Calculations on Mg6Zn2S3O2SeTe2 (Pmm2) with DFT (LDA) (remark: doubtful: it includes the strain energy of another functional's geometry) yield a ΔH_mix relative to Zn8S3O2SeTe2 (Pmm2) and Mg8S3O2SeTe2 (Pmm2) of 69.83 meV per atom.